gamma′-Ni3Al in Pm-3m / r2SCAN / magnetic moment 0.2 μB per atom; vs experiment: saturation moment per atom 0.0575 μB (L12)
brucite-type H2CoO2, (0001) plane strained biaxially by -1.6% / r2SCAN+rVV10 / magnetic moment 0.6 μB per atom